Computed values

DFT (r2SCAN) gives CuKO₂ (space group #63) (calculated at 300 K) a lattice thermal conductivity (a) of 2.0 W/(m K), a lattice thermal conductivity (b) of 3.1 W/(m K) and a lattice thermal conductivity (c) of 14 W/(m K).
r²SCAN+rVV10 predicts that Se₄Sr₅Te (space group #87) (calculated at 300 K) has a lattice thermal conductivity (a) of 7.3 W/(m K), a lattice thermal conductivity (b) of 7.3 W/(m K) and a lattice thermal conductivity (c) of 8.1 W/(m K).
DFT (r2SCAN) gives GeO₈P₂Pb (space group #15) (calculated at 600 K) a lattice thermal conductivity (a) of 0.89 W/(m K), a lattice thermal conductivity (b) of 1.4 W/(m K) and a lattice thermal conductivity (c) of 1.1 W/(m K).
DFT (r2SCAN) gives Lu₂O₂S (space group #164) (calculated at 600 K) a lattice thermal conductivity (a) of 7.7 W/(m K), a lattice thermal conductivity (b) of 7.7 W/(m K) and a lattice thermal conductivity (c) of 5.0 W/(m K).
DFT (r2SCAN) gives HgMgO₂ (space group #166) (calculated at 600 K) a lattice thermal conductivity of 9.6 W/(m K), an isotopically pure lattice thermal conductivity of 9.7 W/(m K), a lattice thermal conductivity in 100 nm grains of 7.6 W/(m K), a lattice thermal diffusivity of 3.3 mm²/s, an isochoric heat capacity of 2.92 MJ/(m³ K) and a heat capacity weighted anharmonic linewidth percent of frequency of 4.9.
r²SCAN+U predicts that Cs₂O₉V₄ (space group #84) (calculated at 600 K) has a lattice thermal conductivity of 0.99 W/(m K), an isotopically pure lattice thermal conductivity of 1.0 W/(m K), a lattice thermal conductivity in 100 nm grains of 0.94 W/(m K), a lattice thermal diffusivity of 0.44 mm²/s, an isochoric heat capacity of 2.26 MJ/(m³ K) and a heat capacity weighted anharmonic linewidth percent of frequency of 7.1.
DFT (r2SCAN) gives CuGaCr4S8 (space group F-43m) (at 300 K) a lattice thermal conductivity of 17 W/(m K), an isotopically pure lattice thermal conductivity of 17 W/(m K), a lattice thermal conductivity in 100 nm grains of 6.3 W/(m K), a lattice thermal diffusivity of 8.0 mm²/s, an isochoric heat capacity of 2.07 MJ/(m³ K) and a heat capacity weighted anharmonic linewidth percent of frequency of 0.72.
r²SCAN+rVV10 gives Ba₂BiCa₂OP (space group #107) (calculated at 300 K) a lattice thermal conductivity (a) of 3.4 W/(m K), a lattice thermal conductivity (b) of 3.4 W/(m K) and a lattice thermal conductivity (c) of 1.5 W/(m K).
DFT (r2SCAN) predicts that Ce3FeAlS7 (space group P63) (at 300 K) has a lattice thermal conductivity (a) of 0.69 W/(m K), a lattice thermal conductivity (b) of 0.69 W/(m K) and a lattice thermal conductivity (c) of 1.2 W/(m K).
DFT (r2SCAN) gives CuMnHfS4 (space group Imma) (at 300 K) a lattice thermal conductivity of 3.8 W/(m K), an isotopically pure lattice thermal conductivity of 3.8 W/(m K), a lattice thermal conductivity in 100 nm grains of 2.0 W/(m K), a lattice thermal diffusivity of 1.9 mm²/s, an isochoric heat capacity of 1.99 MJ/(m³ K) and a heat capacity weighted anharmonic linewidth percent of frequency of 3.1.
DFT (r2SCAN) gives GeLu₂O₅ (space group #62) (calculated at 600 K) a lattice thermal conductivity of 4.5 W/(m K), an isotopically pure lattice thermal conductivity of 4.5 W/(m K), a lattice thermal conductivity in 100 nm grains of 3.1 W/(m K), a lattice thermal diffusivity of 1.5 mm²/s, an isochoric heat capacity of 3.08 MJ/(m³ K) and a heat capacity weighted anharmonic linewidth percent of frequency of 4.7.
DFT (r2SCAN) predicts that ZnTa2O6 (space group P42/mnm) (at 300 K) has a lattice thermal conductivity of 4.4 W/(m K), an isotopically pure lattice thermal conductivity of 4.4 W/(m K), a lattice thermal conductivity in 100 nm grains of 3.5 W/(m K), a lattice thermal diffusivity of 1.6 mm²/s, an isochoric heat capacity of 2.77 MJ/(m³ K) and a heat capacity weighted anharmonic linewidth percent of frequency of 4.3.